Simulation summary

rVV10 gives a Cd atom occupying an Ag lattice site (Cd_Ag) (13-fold site) in Ag2Cu3 (space group P4/nmm) (1-in-16 replacement) (remark: doubtful: it includes the strain energy of another functional's geometry) a substitutional energy of -0.19 eV. r2SCAN+D3(BJ) gives an As atom occupying a Se lattice site (As_Se) (next to 1 Mo and 2 Nb) in Mo3NbS6Se2 (space group Pm) (1-in-4 replacement) a substitutional energy of 1.77 eV. r2SCAN meta-GGA predicts that a Cl atom occupying an O lattice site (Cl_O) in F5OSn2 (space group C2/m) (1-in-4 replacement) has a substitutional energy of 3.90 eV. HSE06 hybrid DFT predicts that a Li atom occupying an Ag lattice site (Li_Ag) in AgAl4Ga3Sr2 (space group P-4m2) (1-in-4 replacement) has a substitutional energy of 0.16 eV. mBEEF predicts that a Pb atom occupying an Al lattice site (Pb_Al) in ordered Ga0.75Al0.25Sb (space group C2221) (1-in-4 replacement) (remark: doubtful: it includes the strain energy of another functional's geometry) has a substitutional energy of 1.34 eV. DFT-LDA predicts that a Ga atom occupying an Al lattice site (Ga_Al) (next to 6 Al and 4 Ni) in Al7CaNi5 (space group C2) (1-in-14 replacement) (remark: doubtful: it includes the strain energy of another functional's geometry) has a substitutional energy of 0.07 eV. PET-OMAD-S (machine-learned potential) predicts that an Ag atom occupying a Hf lattice site (Ag_Hf) in Hf2Si (space group I4/mcm) (1-in-16 replacement) has a substitutional energy of 1.87 eV. r2SCAN meta-GGA predicts that F substituting for S (site 1 of 2) in BaSr2S3 (space group Immm) (1 in 15) has a substitutional energy of -0.52 eV.